Computed values

amorphous SiO$_{2}$ surface bearing 4.1 OH groups per nm², reaction O-[C5H13O2Si]* + HfI4 → O-HfI3* + [C5H13O2Si]I at a full inhibitor layer of trimethoxy(propyl)silane (bound by Si(nPr)(OMe)3 + H* → SiC5H13O2* + CH4O; 2.8 per nm²), in-plane cell area 1.45 nm² | ωB97M-V//r²SCAN+rVV10 (remark: not checked against measurements; one patch of a glass that a learned potential made; the separated products may be too high; the slab has a lower form) | reaction energy (from the separated reactants to the separated products) -0.13 eV
CH$_{2}$OH* → CH$_{2}$* + OH* on Al-terminated Al$_{3}$Ti(110) | rev-vdW-DF2 (remark: not checked against measurements) | reaction energy (each species adsorbed separately) -1.44 eV
surface reaction RhO(ads) → Rh(ads) + O(ads) on Rh(211) | optB88-vdW//rev-vdW-DF2 (remark: this method puts whole depositions too far uphill) | reaction energy (each species adsorbed separately) 0.14 eV
reaction CH$_{3}$N(CH$_{3}$)CH$_{2}$CHN(CH$_{3}$)CH$_{3}$* + O* → CH$_{3}$N(CH$_{3}$)CHCHN(CH$_{3}$)CH$_{3}$* + OH* on the Co(0001) surface | RPBE//rev-vdW-DF2 (remark: not checked against measurements) | reaction energy (each species adsorbed separately) 0.15 eV
elementary step SiH$_{3}$OC(CF$_{3}$)(CHC(CF$_{3}$)(O))* → SiH$_{2}$OC(CF$_{3}$)(CHC(CF$_{3}$)(O))* + H* over the Cu(111) slab | rev-vdW-DF2 (remark: not checked against measurements) | reaction energy (each species adsorbed separately) -0.39 eV
Mo(PF$_{3}$)$_{3}$(ads) → Mo(PF$_{3}$)$_{2}$(ads) + PF$_{3}$(ads) on Mo(110) | rev-vdW-DF2 (remark: this method puts whole depositions too far uphill) | reaction energy (each species adsorbed separately) -0.95 eV
Ge(100) 2×1 with both atoms of every dimer bearing one Cl, etch step (*Ge)GeCl3 → *GeCl + GeCl2(g) (GeCl2 leaving; once the site has reacted with 2 Cl2), 1.28 nm² slab cell | HSE06-D3(BJ)//r²SCAN+rVV10 with a ωB97M-V cluster correction (remark: not checked against measurements; includes the strain of a crowded layer) | reaction energy (to the adsorbed products, before desorption) -0.20 eV
otherwise clean Si(001)-2×1 at ε∥ = −3.0%, reaction SiH3* → SiH2* + H* (decomposition of an adsorbed fragment; the group's H moves to a surface Si atom that is three or more bonds from its site, and its Si atom bonds to a surface Si atom that is two bonds from its site) at the two atoms of one dimer (Si-SiH3 and Si-H), in-plane supercell area 2.22 nm² | RPBE//r²SCAN+rVV10 (remark: not checked against measurements) | reaction energy (to the product, at the best site found) -0.72 eV
the reaction SiH2I2* → SiH2I* + I* on Si-terminated CoSi2(111) | r²SCAN+rVV10//rev-vdW-DF2 (remark: not checked against measurements) | reaction energy (each species adsorbed separately) -1.57 eV
fluorinated β-Ga$_{2}$O$_{3}$(010), θ(F) = 11.6 nm⁻², ligand transfer F* + SiHCl(CH3)2 → Cl* + SiHF(CH3)2, which hands Cl to a top Ga atom (originally bonded to 3 F and 2 O), 1.37 nm² slab cell | r²SCAN+rVV10 (remark: not checked against measurements; the ligand ends on another atom; the surface is metastable, as it has a lower form) | reaction energy (from the separated reactants to the separated products) -0.72 eV
bare W(110), reaction [S]* + Ta(NMe2)5 → NMe2* + [S]Ta(NMe2)4* (Ta(NMe2)5 = pentakis(dimethylamido)tantalum) at a full inhibitor layer of butanethiol (bound by BuSH → C4H9* + S* + ½ H2; 2.7 per nm²), less one molecule per cell,, 1.48 nm² cell | r²SCAN+rVV10 (remark: not checked against measurements; the separated products may be too high) | reaction energy (from the separated reactants to the separated products) 2.80 eV
Ti(CH₃)Cl₃* + AlCl₂* -> Ti(CH₃)Cl₂* + AlCl₃* on γ-TiAl(110) with Al termination | rev-vdW-DF2 (remark: this method puts whole depositions too far uphill) | reaction energy (each species adsorbed separately) 0.32 eV
reaction Ru(EtCp)2* + O* → Ru(EtCp)* + cyclo[C(CH2CH3)(O)CHCHCHCH]* on Ru(0001) | optB88-vdW//rev-vdW-DF2 (remark: this method puts whole depositions too far uphill) | reaction energy (each species adsorbed separately) -0.78 eV
reaction CH$_{3}$CHC* → CH$_{2}$CHC* + H* on Ru/Si-terminated CsCl-type RuSi(110) | RPBE//rev-vdW-DF2 (remark: not checked against measurements) | reaction energy (each species adsorbed separately) 0.60 eV
HfSiO$_{4}$ in non-crystalline form, reaction Si-O + H2 → Si-H + H-O of one molecule with one Si-O bond, mean from a sample of 3 typical bonds | PBE0-D3(BJ) on r²SCAN+rVV10 geometries (remark: the same calculation in r2SCAN+rVV10 missed its lab check on reaction energies; a learned potential made the glass; the search is unsure in glasses with a metal; at some sites the attacked bond doesn't fully break) | reaction energy (from the free gas and the empty glass, negative if favourable) 1.42 eV
surface decomposition of SiF$_{2}$I* to SiF$_{2}$* + I* on the Si termination of TiSi$_{2}$(111) in the C54 phase | RPBE//rev-vdW-DF2 (remark: not checked against measurements) | reaction energy (each species adsorbed separately) -0.03 eV